We ran r2SCAN on Al6CuRu3 (space group C2) and found that its unit cell dimension a is 4.342 Å, its lattice constant b is 14.38 Å and its unit-cell edge length c is 4.341 Å.
When Ga2SeS (space group Cm) is calculated with r2SCAN+D3(BJ), the unit cell dimension a is 19.04 Å, the lattice constant b is 3.668 Å and the unit-cell edge length c is 8.209 Å.
We ran r2SCAN on Pd3K2Te4 (space group Fmmm) and found that its unit cell dimension a is 6.600 Å, its lattice constant b is 11.99 Å, its unit-cell edge length c is 13.89 Å, its D_calc is 5.486 g/cm^3, its average nearest-neighbor distance is 2.888 Å and its smallest interatomic separation is 2.631 Å.
We ran PBEsol on gold on the iron site (site 1 of 2) in PtFe2Ta (space group I-4m2) (substitution level 1/18) and found that its unit cell dimension a is 3.740 Å, its unit-cell edge length c is 7.808 Å, its average distance from the dopant site to its 12 nearest neighbors is 2.739 Å and its change in cell volume per atom is 1.255 %.
We ran r2SCAN+D3(BJ) on SnZrS2Se2 (space group Cm) and found that its unit cell dimension a is 13.61 Å, its lattice constant b is 3.728 Å, its unit-cell edge length c is 6.533 Å, its D_calc is 4.837 g/cm^3, its average nearest-neighbor distance is 2.600 Å and its interaxial angle β in the conventional cell is 116.5 °.
When oxygen on the sulfur site (site 1 of 3) in Si2S3Se (space group Cm) (O doping level: 16.7%) is calculated with HSE06+D3, the unit cell dimension a is 11.87 Å, the lattice constant b is 5.468 Å, the unit-cell edge length c is 5.586 Å, the average distance from the dopant site to its 2 nearest neighbors is 1.661 Å and the change in cell volume per atom is -2.536 %.
When gold on the copper site (next to 4 Ag, 4 Ni and 4 Sn) in Sn4Cu2Ag7Ni3 (space group Pm) (substitution level 1/4) is calculated with PBEsol, the unit cell dimension a is 5.634 Å, the lattice constant b is 4.503 Å, the unit-cell edge length c is 10.24 Å, the average distance from the dopant site to its 12 nearest neighbors is 2.866 Å and the change in cell volume per atom is 1.149 %.
When calcium on the strontium site (site 1 of 2) in CuSr2 (space group Pnma) (substitution level 1/16) is calculated with r2SCAN, the unit cell dimension a is 6.863 Å, the lattice constant b is 4.312 Å, the unit-cell edge length c is 15.52 Å, the average distance from the dopant site to its 3 nearest neighbors is 3.059 Å and the change in cell volume per atom is -1.595 %.
When AgRhTe4 (space group P2/m) is calculated with r2SCAN, the unit cell dimension a is 5.301 Å, the lattice constant b is 4.084 Å and the unit-cell edge length c is 7.518 Å.
We ran r2SCAN on phosphorus on the sulfur site (site 1 of 3) in HfBa2S4 (space group P21/m) (substitution level 1/16) and found that its unit cell dimension a is 7.266 Å, its lattice constant b is 7.039 Å, its unit-cell edge length c is 8.889 Å, its mean dopant–nearest-neighbour distance is 2.495 Å and its change in cell volume per atom is 0.394 %.
We ran r2SCAN on Pb substituting for Mg in MgLaYAg (space group P4mm) (1 in 8) and found that its unit cell dimension a is 3.746 Å, its unit-cell edge length c is 7.855 Å, its average distance from the dopant site to its 14 nearest neighbors is 3.589 Å and its change in cell volume per atom is 0.507 %.
When AgCs4I3 (space group Cmmm) is calculated with HSE06, the unit cell dimension a is 11.08 Å, the lattice constant b is 15.64 Å and the unit-cell edge length c is 5.523 Å.